Relaxed structures from a DFT study of an As vacancy near the interface of Al2O3 on Ga-terminated GaAs(001)

They can include metastable forms and reference structures, such as a clean host or a free molecule. Learned potentials proposed many of the starting structures, and made any amorphous part.

A periodic cell (Al56As47Ga56H2O95, charge -4, net moment 1 μB), relaxed in r2SCAN:
256
Lattice="11.3358 0 0 0 11.3358 0 -0.0466 0.1965 31.2178" pbc="T T T"
O 1.77 4.093 0.225
Ga 8.647 8.731 0.152
Ga 8.19 2.756 0.294
Ga 2.562 8.822 0.264
Ga 0.137 11.262 0.349
Ga 5.818 5.506 0.368
Ga 5.269 0.489 0.515
Ga 2.873 2.923 1.014
As 9.851 4.287 1.396
As 1.272 7.138 1.494
As 7.085 7.276 1.506
As 4.114 10.062 1.712
As 9.902 10.053 1.754
As 1.365 1.331 1.936
As 6.982 1.458 1.888
As 4.388 4.445 1.993
Ga 8.483 5.723 2.947
Ga 11.221 2.938 3.038
Ga 5.621 8.608 3.041
Ga 2.734 5.876 3.097
Ga -0.002 8.539 3.083
Ga 8.473 0.045 3.235
Ga 2.815 11.351 3.332
Ga 5.726 2.968 3.374
As 1.351 4.347 4.461
As 9.876 7.123 4.458
As 4.202 7.244 4.526
As 4.233 1.509 4.648
As 9.867 1.544 4.564
As 7.158 4.433 4.614
As 1.36 9.926 4.623
As 7.021 9.961 4.557
Ga 11.296 5.745 5.939
Ga 11.297 0.09 5.982
Ga 8.473 2.923 6.04
Ga 2.761 2.963 5.981
Ga 5.631 5.822 5.972
Ga 8.479 8.535 5.952
Ga 5.655 0.079 6.054
Ga 2.833 8.603 6.055
As 1.393 1.496 7.387
As 7.061 1.507 7.444
As 9.9 4.344 7.394
As 4.217 4.374 7.357
As 1.381 7.157 7.384
As 7.036 7.212 7.416
As 9.891 9.98 7.357
As 4.235 10.021 7.466
Ga 11.297 2.902 8.801
Ga 8.448 5.748 8.802
Ga 2.822 5.782 8.817
Ga -0.011 8.598 8.826
Ga 8.447 11.317 8.848
Ga 2.874 0.179 8.903
Ga 5.527 2.885 8.852
Ga 5.738 8.705 8.938
As 9.889 1.464 10.185
As 1.378 4.34 10.165
As 7.028 4.324 10.189
As 4.224 7.231 10.233
As 9.872 7.167 10.195
As 1.43 10.009 10.254
As 4.361 1.403 10.377
As 6.984 10.199 10.413
Ga 2.791 2.855 11.492
Ga 8.311 2.734 11.605
Ga 11.301 5.744 11.577
Ga 5.625 5.77 11.617
Ga 8.426 8.624 11.551
Ga 11.301 0.075 11.657
Ga 2.925 8.697 11.778
As 9.86 4.242 12.872
As 4.104 4.332 12.921
As 1.37 7.144 13.022
As 7.013 7.233 13.039
As 4.517 10.222 12.956
Ga 6.939 1.367 13.132
As 1.411 1.502 13.051
As 9.912 9.906 13.051
Ga 8.466 5.684 14.216
Ga 5.375 2.803 14.289
Ga 11.237 2.912 14.392
Ga 2.713 5.633 14.383
Ga 8.348 11.195 14.404
Ga 2.951 11.405 14.384
Ga -0.005 8.541 14.476
Ga 5.53 8.641 14.524
As 6.95 4.307 15.507
As 9.838 1.381 15.742
As 4.09 7.027 15.794
As 9.807 7.002 15.796
As 1.604 9.926 15.781
As 1.313 4.262 15.93
As 4.047 1.627 16.017
As 7.094 9.88 16.119
Ga 8.202 2.792 16.841
Ga 0.202 0.143 16.959
Ga 5.67 5.686 17.035
Ga 5.761 0.338 17.164
Ga 0.118 5.931 17.266
Ga 8.205 7.987 17.337
Ga 2.743 8.305 17.394
Ga 2.339 2.678 17.578
O 6.938 1.733 17.896
O 0.952 7.6 17.875
O 6.657 7.076 17.956
H 5.022 4.667 18.096
O 1.194 1.245 18.215
O 8.674 3.631 18.425
O 11.098 10.389 18.426
O 4.241 8.357 18.627
O 4.736 11.129 18.655
O 9.491 7.956 18.846
Al 11.192 8.678 18.778
O 11.212 5.062 18.908
O 2.752 3.862 19.017
O 2.173 10.023 19.377
Al 7.518 2.421 19.469
Al 5.82 7.621 19.506
Al 1.039 11.329 19.566
Al 9.982 3.861 19.652
Al 3.843 9.71 19.732
Al 5.209 0.699 20.032
Al 4.373 3.99 20.02
O 6.374 3.763 20.095
Al 1.342 4.729 20.061
O 4.973 6.084 20.223
O 6.908 0.705 20.307
O 9.083 2.313 20.337
O 1.89 6.549 20.273
O 0.286 3.163 20.361
O 7.366 6.925 20.392
Al 8.914 7.683 20.538
O 6.091 9.264 20.46
O 4.351 2.161 20.608
O -0.011 8.568 20.581
O 9.021 4.913 20.847
Al 7.19 5.221 20.785
O 10.874 11.295 20.779
O 1.825 0.924 21.042
Al 3.484 6.655 21.01
O 3.792 8.42 21.149
O 8.755 9.363 21.096
Al 7.338 10.475 21.185
O 4.277 10.963 21.164
O 3.168 4.645 21.273
Al 9.718 1.135 21.361
Al 0.597 7.06 21.393
O 0.308 5.286 21.649
Al 10.423 9.788 21.554
Al 3.408 1.126 21.75
Al 0.884 2.248 21.694
O 9.882 7.136 22.048
O 8.549 0.244 22.227
Al 5.008 9.286 22.168
Al 9.98 5.271 22.366
O 6.745 5.228 22.52
O 10.749 1.846 22.636
O 2.109 2.825 22.846
O 6.461 10.329 22.833
O 3.534 6.544 22.91
Al 2.977 4.511 23.028
O 1.051 7.686 23.008
O 6.008 7.885 23.028
O 6.66 2.139 23.25
O 9.011 3.874 23.311
Al 5.38 6.199 23.316
O 10.749 9.703 23.301
O 3.968 0.885 23.422
Al 7.22 3.822 23.499
O 4.624 4.376 23.637
O 3.71 9.428 23.572
Al 7.635 0.363 23.738
Al 10.639 7.629 23.798
Al 2.653 7.931 23.763
Al 9.828 2.479 24.003
O 10.63 5.836 24.011
Al 7.1 8.895 24.061
O 1.481 0.721 24.271
Al 5.313 1.654 24.252
Al 0.367 10.7 24.443
Al 3.066 10.918 24.428
Al 1.528 2.618 24.609
O 2.024 4.493 24.574
O 8.223 10.211 24.565
O 8.762 7.828 24.661
O 8.743 1.412 24.826
O 11.145 3.109 24.963
O 1.746 9.723 24.999
O 5.289 6.306 25.075
O 6.394 0.522 25.184
O 6.816 4.239 25.155
Al 5.006 4.473 25.416
Al 10.872 4.833 25.389
O 4.675 2.661 25.525
O 2.331 7.22 25.463
O 11.01 8.188 25.547
Al 9.468 9.401 25.478
O 6.089 8.984 25.614
O 10.596 10.799 25.798
O 3.965 11.415 25.915
Al 2.245 5.501 26.028
Al 1.322 8.494 26.211
O 9.385 5.154 26.309
Al 5.847 7.36 26.33
Al 7.785 1.167 26.402
O 2.019 2.332 26.365
Al 5.633 10.558 26.367
Al 8.956 7.12 26.478
Al 3.688 1.741 26.6
O 3.754 4.891 26.649
Al 7.604 4.593 26.721
O 0.618 5.269 26.73
O 7.332 6.532 26.804
O 7.905 2.8 27.021
O 8.859 8.932 27.07
Al 10.534 11.116 27.529
O 4.618 7.264 27.586
O 6.693 11.508 27.581
O 2.074 9.039 27.738
O 9.085 0.727 27.763
Al 0.852 2.323 27.765
O 6.037 4.552 27.789
O 4.802 9.873 27.839
O 0.694 0.578 28.001
O 10.66 3.182 27.965
O 9.944 6.945 27.964
Al 10.396 5.204 28.083
O 4.33 1.683 28.216
Al 4.499 5.568 28.272
Al 9.003 2.664 28.41
Al 3.726 8.558 28.383
O 10.997 9.721 28.475
O 8.601 4.54 28.699
Al 9.631 8.582 28.747
Al 4.777 11.32 28.803
Al 1.4 10.363 28.928
O 1.859 2.874 29.094
O 2.983 5.455 29.065
Al 7.667 11.489 29.214
Al 6.933 4.861 29.297
O 2.984 11.323 29.297
Al 3.118 1.752 29.549
O 0.085 5.348 29.555
O 5.651 6.015 29.748
O 8.413 9.895 29.676
Al 1.702 4.612 29.782
O 8.268 1.867 29.852
O 3.496 8.537 30.056
O 5.99 11.471 30.071
H 10.803 0.965 30.408
O 9.743 7.773 30.417
O 1.155 10.135 30.701
O 6.92 4.226 30.922
O 3.951 2 31.048
Ga 10.824 6.3 31.125

A periodic cell (Al56As47Ga56H2O95, charge -4, net moment 1 μB), relaxed in r2SCAN:
256
Lattice="11.3358 0 0 0 11.3358 0 -0.0466 0.1965 31.2178" pbc="T T T"
O 1.729 4.065 0.238
Ga 8.648 8.701 0.163
Ga 8.167 2.742 0.273
Ga 5.797 5.482 0.341
Ga 2.561 8.819 0.253
Ga 0.123 11.248 0.339
Ga 5.26 0.473 0.513
Ga 2.849 2.899 1.015
As 9.813 4.281 1.378
As 1.256 7.136 1.47
As 7.06 7.254 1.482
As 9.883 10.044 1.745
As 4.095 10.052 1.706
As 1.335 1.314 1.934
As 6.965 1.449 1.877
As 4.364 4.43 1.972
Ga 8.455 5.719 2.938
Ga 11.201 2.935 3.026
Ga 5.6 8.594 3.022
Ga 2.682 5.831 3.075
Ga 11.289 8.508 3.073
Ga 8.44 0.027 3.226
Ga 2.786 11.33 3.326
Ga 5.693 2.944 3.359
As 9.83 1.537 4.532
As 1.31 4.326 4.462
As 9.845 7.093 4.455
As 4.157 7.213 4.472
As 6.993 9.937 4.543
As 4.2 1.49 4.634
As 7.131 4.408 4.582
As 1.319 9.897 4.589
Ga 11.246 0.059 5.947
Ga 5.575 5.774 5.927
Ga 8.438 8.505 5.944
Ga 5.641 0.075 6.032
Ga 2.721 2.926 5.978
Ga 8.463 2.926 6.036
Ga 11.238 5.7 5.96
Ga 2.774 8.549 6.01
As 4.174 4.343 7.337
As 9.846 9.956 7.333
As 1.303 1.483 7.356
As 7.045 1.504 7.422
As 9.863 4.314 7.439
As 1.337 7.12 7.369
As 7.009 7.122 7.361
As 4.19 9.985 7.381
Ga 2.745 0.071 8.779
Ga 8.549 0.1 8.832
Ga 5.635 3.004 8.842
Ga 2.754 5.721 8.809
Ga 5.618 8.56 8.791
Ga 11.263 8.553 8.807
Ga 11.184 2.79 8.888
Ga 8.328 5.651 8.877
As 4.177 1.488 10.129
As 7.059 9.981 10.131
As 1.32 4.29 10.172
As 9.83 7.117 10.186
As 4.165 7.179 10.194
As 1.362 9.975 10.216
As 9.699 1.567 10.377
As 7.111 4.175 10.377
Ga 5.732 0.168 11.518
Ga 5.64 5.736 11.525
Ga 11.248 0.119 11.567
Ga 2.752 2.878 11.567
Ga 11.176 5.625 11.646
Ga 8.457 8.588 11.605
Ga 2.788 8.583 11.689
As 9.68 4.066 12.78
As 4.14 4.353 12.917
As 1.358 1.509 13.047
As 1.3 7.09 12.999
As 7.013 7.201 13.011
As 9.927 9.962 13.034
As 4.311 10.074 12.983
Ga 6.929 1.399 13.167
Ga 8.548 5.666 14.172
Ga 5.537 2.964 14.326
Ga 2.921 0.174 14.399
Ga 11.212 3.037 14.359
Ga 2.724 5.651 14.363
Ga 8.473 11.38 14.4
Ga 0.006 8.572 14.451
Ga 5.659 8.666 14.503
As 7.001 4.45 15.6
As 4.143 7.087 15.71
As 9.915 1.477 15.798
As 9.831 7.051 15.764
As 1.629 9.954 15.769
As 1.346 4.302 15.944
As 4.113 1.701 15.972
As 7.166 9.987 16.057
Ga 8.181 2.817 16.861
Ga 0.232 0.173 16.962
Ga 5.692 5.822 17.067
Ga 5.748 0.35 17.152
Ga 0.124 5.98 17.231
Ga 8.283 8.082 17.326
Ga 2.804 8.291 17.335
Ga 2.36 2.682 17.582
O 6.913 1.746 17.911
O 6.687 7.238 17.932
O 1.03 7.607 17.88
H 4.956 4.893 18.142
O 1.235 1.252 18.227
O 11.109 10.425 18.422
O 8.608 3.656 18.457
O 4.712 11.087 18.633
O 4.216 8.345 18.654
O 9.596 7.999 18.815
Al 11.3 8.722 18.779
O 11.162 5.09 18.87
O 2.726 3.813 19.113
O 2.096 10 19.442
Al 7.477 2.445 19.489
Al 5.929 7.731 19.518
Al 1.025 11.364 19.576
Al 9.905 3.903 19.671
Al 3.752 9.647 19.776
Al 5.221 0.583 20.033
Al 1.247 4.737 19.984
Al 4.361 3.783 20.062
O 6.292 3.774 20.098
O 6.911 0.687 20.321
O 0.239 3.174 20.34
O 5.211 6.255 20.337
O 1.98 6.461 20.306
O 7.486 7.009 20.339
O 9.042 2.333 20.362
Al 9.033 7.714 20.511
O 6.116 9.302 20.502
O 4.361 2.046 20.606
O 0.024 8.547 20.594
Al 7.022 5.354 20.753
O 10.879 11.316 20.781
O 8.964 4.95 20.853
Al 3.608 6.596 21.018
O 1.82 0.948 21.05
O 8.809 9.391 21.08
O 3.772 8.396 21.197
Al 7.384 10.484 21.214
O 4.247 10.901 21.182
O 3.477 4.662 21.334
Al 9.722 1.159 21.363
Al 0.681 7.053 21.396
O 0.284 5.302 21.602
Al 10.467 9.8 21.558
Al 0.888 2.292 21.679
Al 3.404 1.069 21.761
O 9.899 7.168 22.078
O 8.57 0.259 22.246
Al 5.024 9.283 22.18
Al 9.949 5.303 22.346
O 6.743 5.264 22.531
O 10.762 1.874 22.633
O 2.123 2.876 22.819
O 6.482 10.339 22.853
O 3.578 6.522 22.954
O 1.095 7.683 23.013
Al 3.074 4.513 23.051
O 6.019 7.899 23.064
O 6.681 2.156 23.257
O 9.02 3.896 23.316
O 10.787 9.717 23.304
O 3.987 0.901 23.435
Al 5.412 6.208 23.368
Al 7.228 3.85 23.489
O 3.731 9.437 23.6
Al 7.649 0.378 23.749
O 4.684 4.35 23.729
Al 10.67 7.632 23.786
Al 2.699 7.922 23.754
Al 9.837 2.502 24.001
O 10.654 5.841 24.002
Al 7.119 8.909 24.081
O 1.503 0.748 24.258
Al 5.332 1.692 24.262
Al 0.387 10.728 24.445
Al 3.084 10.928 24.447
Al 1.547 2.642 24.592
O 2.06 4.5 24.572
O 8.244 10.227 24.581
O 8.771 7.839 24.683
O 8.763 1.427 24.835
O 11.164 3.122 24.963
O 1.758 9.761 25.026
O 5.327 6.31 25.126
O 6.409 0.535 25.192
O 6.873 4.256 25.164
Al 10.896 4.846 25.381
Al 5.067 4.475 25.499
O 2.355 7.234 25.464
O 11.03 8.19 25.545
Al 9.492 9.408 25.479
O 4.734 2.66 25.587
O 6.116 8.995 25.64
O 10.615 10.808 25.801
O 3.979 11.422 25.933
Al 2.266 5.512 26.017
Al 1.342 8.507 26.202
O 9.42 5.167 26.32
Al 7.798 1.174 26.403
O 2.037 2.339 26.36
Al 5.882 7.375 26.368
Al 5.647 10.57 26.372
Al 8.985 7.138 26.486
Al 3.702 1.746 26.614
Al 7.651 4.602 26.724
O 3.753 4.899 26.677
O 0.641 5.275 26.731
O 7.369 6.548 26.846
O 7.922 2.801 27.034
O 8.896 8.949 27.084
Al 10.545 11.112 27.531
O 6.705 0.175 27.592
O 4.626 7.272 27.601
O 2.079 9.041 27.743
O 9.096 0.721 27.775
Al 0.865 2.327 27.753
O 6.04 4.561 27.754
O 4.814 9.877 27.845
O 0.705 0.582 27.999
O 10.675 3.188 27.976
O 9.971 6.953 27.977
Al 10.419 5.21 28.08
O 4.337 1.685 28.235
Al 4.494 5.577 28.278
Al 9.019 2.659 28.416
Al 3.733 8.568 28.384
O 11.007 9.73 28.498
O 8.608 4.542 28.699
Al 9.654 8.579 28.762
Al 4.788 11.323 28.806
Al 1.407 10.366 28.926
O 1.863 2.871 29.095
O 3.01 5.439 29.124
Al 7.68 11.472 29.213
Al 6.933 4.855 29.272
O 2.991 11.315 29.301
Al 3.116 1.743 29.552
O 0.092 5.358 29.572
O 5.665 6.018 29.729
O 8.417 9.863 29.692
Al 1.705 4.6 29.797
O 8.276 1.853 29.852
O 3.503 8.524 30.058
O 5.999 11.458 30.078
H 10.788 0.944 30.397
O 9.772 7.748 30.444
O 1.157 10.132 30.7
O 6.889 4.198 30.892
O 3.938 1.981 31.058
Ga 10.831 6.27 31.147

A periodic cell (Al56As47Ga56H2O95, charge -3), relaxed in r2SCAN:
256
Lattice="11.3358 0 0 0 11.3358 0 -0.0466 0.1965 31.2178" pbc="T T T"
O 1.738 4.081 0.239
Ga 8.657 8.695 0.173
Ga 2.566 8.819 0.246
Ga 8.16 2.744 0.282
Ga 5.79 5.495 0.347
Ga 0.126 11.252 0.333
Ga 5.262 0.469 0.503
Ga 2.855 2.903 1.002
As 9.812 4.283 1.387
As 1.258 7.143 1.474
As 7.061 7.257 1.493
As 4.101 10.049 1.706
As 9.891 10.048 1.746
As 1.335 1.325 1.925
As 6.961 1.446 1.879
As 4.364 4.432 1.973
Ga 8.453 5.721 2.947
Ga 11.207 2.945 3.026
Ga 5.606 8.598 3.03
Ga 2.682 5.831 3.07
Ga 11.29 8.513 3.075
Ga 8.443 0.027 3.223
Ga 2.786 11.335 3.319
Ga 5.694 2.946 3.358
As 9.831 1.544 4.524
As 1.311 4.333 4.464
As 9.848 7.096 4.456
As 4.157 7.215 4.468
As 6.998 9.942 4.548
As 4.198 1.492 4.633
As 7.132 4.407 4.583
As 1.321 9.904 4.586
Ga 11.249 0.067 5.939
Ga 5.577 5.777 5.919
Ga 8.439 8.504 5.944
Ga 5.64 0.078 6.031
Ga 2.719 2.927 5.975
Ga 8.467 2.929 6.032
Ga 11.239 5.705 5.962
Ga 2.776 8.554 6.004
As 4.175 4.348 7.329
As 9.85 9.961 7.326
As 1.3 1.486 7.359
As 7.048 1.507 7.416
As 9.866 4.316 7.44
As 1.34 7.125 7.366
As 7.011 7.119 7.362
As 4.19 9.987 7.38
Ga 2.746 0.074 8.773
Ga 8.553 0.104 8.824
Ga 5.638 3.008 8.83
Ga 2.76 5.726 8.801
Ga 5.62 8.561 8.784
Ga 11.264 8.559 8.8
Ga 11.185 2.799 8.893
Ga 8.335 5.651 8.878
As 4.178 1.493 10.119
As 7.067 9.978 10.12
As 1.333 4.295 10.167
As 9.832 7.126 10.183
As 4.171 7.181 10.194
As 1.362 9.982 10.214
As 9.703 1.56 10.376
As 7.103 4.18 10.37
Ga 5.706 0.134 11.486
Ga 5.646 5.739 11.527
Ga 11.251 0.12 11.57
Ga 2.761 2.883 11.566
Ga 11.209 5.654 11.63
Ga 8.456 8.591 11.607
Ga 2.784 8.581 11.675
As 9.727 4.108 12.771
As 4.146 4.358 12.92
As 1.366 1.512 13.039
As 1.312 7.103 13.014
As 7.013 7.205 13.014
As 9.93 9.958 13.039
As 4.299 10.055 12.988
Ga 6.817 1.274 13.258
Ga 8.569 5.685 14.161
Ga 11.228 3.042 14.349
Ga 2.909 0.167 14.398
Ga 5.518 2.979 14.357
Ga 2.737 5.658 14.374
Ga 8.493 11.344 14.443
Ga 0.002 8.572 14.468
Ga 5.629 8.63 14.519
As 7.029 4.453 15.577
As 9.931 1.481 15.792
As 9.836 7.04 15.789
As 4.113 7.089 15.762
As 1.626 9.957 15.773
As 1.349 4.301 15.936
As 4.114 1.686 15.975
As 7.146 9.961 16.07
Ga 8.224 2.845 16.855
Ga 0.251 0.187 16.97
Ga 5.699 5.797 17.05
Ga 5.784 0.372 17.166
Ga 0.147 5.968 17.272
Ga 8.248 8.047 17.325
Ga 2.772 8.34 17.397
Ga 2.379 2.711 17.569
O 6.959 1.764 17.895
O 0.988 7.638 17.877
O 6.683 7.194 17.958
H 5.024 4.808 18.099
O 1.268 1.267 18.219
O 11.13 10.431 18.428
O 8.682 3.664 18.451
O 4.251 8.372 18.64
O 4.756 11.151 18.65
O 9.523 8.007 18.837
Al 11.232 8.72 18.783
O 11.235 5.088 18.912
O 2.797 3.869 19.022
O 2.182 10.034 19.381
Al 7.536 2.443 19.476
Al 5.858 7.662 19.53
Al 1.067 11.356 19.575
Al 9.999 3.885 19.665
Al 3.848 9.72 19.747
Al 5.229 0.703 20.04
O 6.372 3.781 20.095
Al 4.39 3.969 20.052
Al 1.365 4.744 20.064
O 6.929 0.719 20.311
O 9.102 2.327 20.344
O 5.027 6.13 20.268
O 1.913 6.56 20.282
O 0.31 3.179 20.359
O 7.409 6.947 20.385
Al 8.954 7.707 20.533
O 6.11 9.286 20.477
O 4.372 2.163 20.627
O 0.007 8.582 20.587
Al 7.191 5.249 20.786
O 10.895 11.311 20.788
O 9.031 4.926 20.86
Al 3.511 6.675 21.015
O 1.843 0.939 21.05
O 8.778 9.38 21.104
O 3.8 8.442 21.165
Al 7.361 10.492 21.198
O 4.29 10.972 21.169
O 3.194 4.656 21.277
Al 9.735 1.149 21.369
Al 0.615 7.071 21.4
Al 10.445 9.804 21.565
Al 0.9 2.265 21.698
O 0.327 5.296 21.657
Al 3.423 1.131 21.762
O 9.908 7.149 22.053
O 8.569 0.258 22.24
Al 5.025 9.3 22.181
Al 9.995 5.282 22.374
O 6.76 5.237 22.527
O 10.766 1.864 22.643
O 6.479 10.343 22.845
O 2.125 2.835 22.853
O 3.548 6.553 22.916
Al 2.988 4.522 23.032
O 1.068 7.696 23.016
O 6.023 7.895 23.034
O 6.678 2.142 23.257
O 9.026 3.882 23.325
Al 5.394 6.207 23.315
O 10.762 9.711 23.314
O 3.982 0.889 23.433
Al 7.236 3.828 23.499
O 4.635 4.38 23.639
O 3.728 9.437 23.588
Al 7.651 0.369 23.749
Al 10.658 7.637 23.803
Al 2.671 7.939 23.766
Al 9.841 2.486 24.013
O 10.641 5.845 24.024
Al 7.118 8.898 24.068
O 1.493 0.73 24.282
Al 5.329 1.662 24.257
Al 3.076 10.925 24.438
Al 0.378 10.71 24.455
Al 1.539 2.624 24.614
O 2.031 4.5 24.58
O 8.235 10.218 24.581
O 8.771 7.833 24.676
O 8.757 1.418 24.843
O 11.157 3.113 24.979
O 1.756 9.731 25.009
O 5.303 6.306 25.077
O 6.407 0.529 25.199
O 6.826 4.235 25.158
Al 5.014 4.478 25.414
Al 10.885 4.837 25.399
O 4.686 2.667 25.53
O 2.344 7.224 25.468
Al 9.48 9.402 25.49
O 11.02 8.188 25.56
O 6.105 8.983 25.619
O 10.608 10.798 25.814
O 3.976 11.418 25.927
Al 2.254 5.506 26.03
Al 1.335 8.497 26.21
O 9.398 5.15 26.329
Al 5.857 7.359 26.334
Al 7.79 1.168 26.412
O 2.03 2.335 26.375
Al 5.64 10.553 26.362
Al 8.966 7.122 26.49
Al 3.7 1.747 26.603
Al 7.612 4.59 26.716
O 3.762 4.893 26.655
O 0.629 5.271 26.748
O 7.343 6.53 26.814
O 7.92 2.798 27.04
O 8.879 8.934 27.089
Al 10.537 11.102 27.544
O 4.622 7.258 27.587
O 6.686 11.506 27.599
O 2.08 9.038 27.742
O 9.079 0.704 27.791
Al 0.86 2.316 27.768
O 6.051 4.548 27.792
O 4.816 9.863 27.838
O 0.699 0.571 28.009
O 10.671 3.178 27.988
O 9.944 6.938 27.988
Al 10.402 5.198 28.097
O 4.345 1.691 28.22
Al 4.51 5.562 28.269
Al 9.012 2.664 28.43
Al 3.736 8.557 28.38
O 11.004 9.716 28.504
O 8.621 4.533 28.737
Al 9.649 8.566 28.768
Al 4.813 11.326 28.781
Al 1.415 10.363 28.923
O 1.862 2.858 29.108
O 3.019 5.415 29.104
Al 7.686 11.464 29.218
Al 6.945 4.864 29.295
O 3.008 11.31 29.285
Al 3.129 1.736 29.541
O 0.095 5.358 29.58
O 5.673 6.033 29.739
O 8.418 9.85 29.703
Al 1.71 4.595 29.792
O 8.277 1.853 29.869
O 3.5 8.506 30.054
O 6.003 11.455 30.077
H 10.78 0.947 30.396
O 9.776 7.731 30.46
O 1.169 10.142 30.7
O 6.894 4.213 30.917
O 3.942 1.978 31.054
Ga 10.849 6.262 31.156
